Task: estimate the DFT-r2SCAN result for CaY3Fe in Pm-3m.
Answer: 400–700 nm absorption cross section per volume of a sphere in water in the small-particle limit 22 μm²/μm³ and 700–1350 nm absorption cross section per volume of a sphere in water in the small-particle limit 6.1 μm²/μm³

Task: estimate the DFT-r2SCAN result for tetragonal Sr$_{2}$Rh$_{4}$Ge$_{3}$Sb in P$\bar{4}$m2, #115.
Answer: 400–700 nm absorption cross section per volume of a sphere in water in the small-particle limit 25 μm²/μm³ and 700–1350 nm absorption cross section per volume of a sphere in water in the small-particle limit 5.4 μm²/μm³

Task: estimate the DFT-r2SCAN result for LaWN3 in P4mm.
Answer: 400–700 nm absorption cross section per volume of a sphere in water in the small-particle limit 4.1 μm²/μm³ and 700–1350 nm absorption cross section per volume of a sphere in water in the small-particle limit 2.9 μm²/μm³

Task: estimate the DFT-r2SCAN result for orthorhombic BaNi$_{2}$Ga$_{3}$ intermetallic in Cmcm, #63.
Answer: 400–700 nm absorption cross section per volume of a sphere in water in the small-particle limit 16 μm²/μm³ and 700–1350 nm absorption cross section per volume of a sphere in water in the small-particle limit 6.5 μm²/μm³

Q: What does DFT-r2SCAN give for tetragonal Nb$_{2}$GeSiSb$_{2}$ in P$\bar{4}$m2, #115?
A: The 400–700 nm absorption cross section per volume of a sphere in water in the small-particle limit is 5.7 μm²/μm³ and the 700–1350 nm absorption cross section per volume of a sphere in water in the small-particle limit is 2.6 μm²/μm³.

Task: estimate the DFT-r2SCAN result for cubic ScZrRuCu intermetallic in F$\bar{4}$3m, #216.
Answer: 400–700 nm absorption cross section per volume of a sphere in water in the small-particle limit 15 μm²/μm³ and 700–1350 nm absorption cross section per volume of a sphere in water in the small-particle limit 5.8 μm²/μm³

Task: estimate the r2SCAN+rVV10 result for orthorhombic Y$_{4}$Sb$_{3}$Te in Pmmm, #47.
Answer: 400–700 nm absorption cross section per volume of a sphere in water in the small-particle limit 11 μm²/μm³ and 700–1350 nm absorption cross section per volume of a sphere in water in the small-particle limit 6.1 μm²/μm³

Task: estimate the DFT-r2SCAN result for orthorhombic Ga$_{3}$Sn intermetallic in Cmcm, #63.
Answer: 400–700 nm absorption cross section per volume of a sphere in water in the small-particle limit 3.9 μm²/μm³ and 700–1350 nm absorption cross section per volume of a sphere in water in the small-particle limit 0.97 μm²/μm³

Q: What does DFT-r2SCAN give for orthorhombic La$_{2}$Au$_{3}$Ga$_{2}$ intermetallic in Cmcm, #63?
A: The 400–700 nm absorption cross section per volume of a sphere in water in the small-particle limit is 19 μm²/μm³ and the 700–1350 nm absorption cross section per volume of a sphere in water in the small-particle limit is 5.8 μm²/μm³.

Task: estimate the DFT-r2SCAN result for orthorhombic ZrNi$_{2}$Pt intermetallic in Cmcm, #63.
Answer: 400–700 nm absorption cross section per volume of a sphere in water in the small-particle limit 9.9 μm²/μm³ and 700–1350 nm absorption cross section per volume of a sphere in water in the small-particle limit 2.4 μm²/μm³

Task: estimate the DFT-r2SCAN result for orthorhombic titanium nickel phosphide Ti$_{4}$Ni$_{2}$P$_{3}$ in Amm2, #38.
Answer: 400–700 nm absorption cross section per volume of a sphere in water in the small-particle limit 14 μm²/μm³ and 700–1350 nm absorption cross section per volume of a sphere in water in the small-particle limit 4.4 μm²/μm³

Q: What does DFT-r2SCAN give for tetragonal V$_{2}$CrNi$_{9}$ intermetallic in P4/mmm, #123?
A: The 400–700 nm absorption cross section per volume of a sphere in water in the small-particle limit is 8.2 μm²/μm³ and the 700–1350 nm absorption cross section per volume of a sphere in water in the small-particle limit is 2.7 μm²/μm³.

Q: What does DFT-r2SCAN give for CaAu2Al in R-3m?
A: The 400–700 nm absorption cross section per volume of a sphere in water in the small-particle limit is 35 μm²/μm³ and the 700–1350 nm absorption cross section per volume of a sphere in water in the small-particle limit is 4.4 μm²/μm³.

Q: What does DFT-r2SCAN give for Ca2CuAuAs2 in P-6m2?
A: The 400–700 nm absorption cross section per volume of a sphere in water in the small-particle limit is 10 μm²/μm³ and the 700–1350 nm absorption cross section per volume of a sphere in water in the small-particle limit is 1.7 μm²/μm³.

Task: estimate the DFT-r2SCAN result for rhombohedral Sc$_{4}$RhCu$_{2}$In intermetallic in R$\bar{3}$m, #166.
Answer: 400–700 nm absorption cross section per volume of a sphere in water in the small-particle limit 20 μm²/μm³ and 700–1350 nm absorption cross section per volume of a sphere in water in the small-particle limit 8.2 μm²/μm³

Q: What does DFT-r2SCAN give for ScMg2Au in Cmcm?
A: The 400–700 nm absorption cross section per volume of a sphere in water in the small-particle limit is 26 μm²/μm³ and the 700–1350 nm absorption cross section per volume of a sphere in water in the small-particle limit is 4.1 μm²/μm³.

Q: What does DFT-r2SCAN give for hexagonal lanthanum silver silicide LaAgSi in P6$_{3}$/mmc, #194?
A: The 400–700 nm absorption cross section per volume of a sphere in water in the small-particle limit is 17 μm²/μm³ and the 700–1350 nm absorption cross section per volume of a sphere in water in the small-particle limit is 4.6 μm²/μm³.

Q: What does DFT-r2SCAN give for tetragonal Zr$_{5}$Rh$_{4}$Pd intermetallic in P4/mmm, #123?
A: The 400–700 nm absorption cross section per volume of a sphere in water in the small-particle limit is 21 μm²/μm³ and the 700–1350 nm absorption cross section per volume of a sphere in water in the small-particle limit is 5.0 μm²/μm³.

Task: estimate the DFT-r2SCAN result for tetragonal ZrNiIr$_{2}$ intermetallic in P4/mmm, #123.
Answer: 400–700 nm absorption cross section per volume of a sphere in water in the small-particle limit 8.5 μm²/μm³ and 700–1350 nm absorption cross section per volume of a sphere in water in the small-particle limit 4.3 μm²/μm³

Q: What does DFT-r2SCAN give for Ta4AuSiC2 in P-6m2?
A: The 400–700 nm absorption cross section per volume of a sphere in water in the small-particle limit is 13 μm²/μm³ and the 700–1350 nm absorption cross section per volume of a sphere in water in the small-particle limit is 3.7 μm²/μm³.

Task: estimate the DFT-r2SCAN result for cubic BaAgGa intermetallic in P2$_{1}$3, #198.
Answer: 400–700 nm absorption cross section per volume of a sphere in water in the small-particle limit 21 μm²/μm³ and 700–1350 nm absorption cross section per volume of a sphere in water in the small-particle limit 5.2 μm²/μm³

Task: estimate the DFT-r2SCAN result for Y2AuZn in P4/mmm.
Answer: 400–700 nm absorption cross section per volume of a sphere in water in the small-particle limit 21 μm²/μm³ and 700–1350 nm absorption cross section per volume of a sphere in water in the small-particle limit 8.1 μm²/μm³

Task: estimate the DFT-r2SCAN result for Ti3SnO in Pm-3m.
Answer: 400–700 nm absorption cross section per volume of a sphere in water in the small-particle limit 18 μm²/μm³ and 700–1350 nm absorption cross section per volume of a sphere in water in the small-particle limit 3.7 μm²/μm³

Task: estimate the DFT-r2SCAN result for Dy2BiO2 in I4/mmm.
Answer: 400–700 nm absorption cross section per volume of a sphere in water in the small-particle limit 28 μm²/μm³ and 700–1350 nm absorption cross section per volume of a sphere in water in the small-particle limit 2.8 μm²/μm³